DFT results

| Formula | System | Functional | Remark | Energy of the transition state less that on the clean surface, both relative to the gas [eV] |
|---|---|---|---|---|
| TaBr4–Br bond-breaking step TaBr5* → TaBr4* + Br* on Si-terminated TaSi2(10-12) with 6.5 CH3 nm⁻² preadsorbed | simulation cell of 1.53 nm² in the surface plane | r²SCAN+rVV10//rev-vdW-DF2 | the same calculation in rev-vdW-DF2 missed its lab check on clean surfaces' barriers; the saddle has no imaginary mode on a rigid slab; the surface itself rearranges; the layer rearranges into a higher form than its reference, and a lower one may exist; getting through the layer probably has a higher barrier; it binds differently on the clean surface | 1.49 |
| dissociation of adsorbed (CH3)2NNH2 into adsorbed N(CH3)2 and adsorbed NH2 on Rh(111) bearing 1.9 acetylacetonate ligands per nm² | 1.57 nm² cell, acac: acetylacetonate | rev-vdW-DF2 | this method missed its lab check on clean surfaces' barriers; the clean surface's cell may differ in width | 0.15 |